Computed values

| formula | case | method | result |
|---|---|---|---|
| gaseous CBrI⁺ | doublet, cation of: bromoiodomethylene | ωB97X-D3(BJ) | carbon–bromine distance 1.737 Å; carbon–iodine distance 1.933 Å; ∠Br–C–I 139 degrees |
| gaseous CBr3I⁻ | doublet, anion of: tribromoiodomethane | ωB97X-D3(BJ) | distance between the central C atom and a coordinating Br atom 1.929 Å; carbon–iodine distance 2.724 Å; ∠Br–C–Br 110 degrees; ∠Br–C–I 109 degrees |
| gaseous CBr3⁺ | singlet, cation of: tribromomethyl radical | ωB97X-D3(BJ) | distance between the central C atom and a coordinating Br atom 1.800 Å; ∠Br–C–Br 120 degrees |
| gaseous CBr2⁻ | doublet, anion of: dibromomethylene | ωB97X-D3(BJ) | distance between the central C atom and a coordinating Br atom 2.027 Å; ∠Br–C–Br 104 degrees |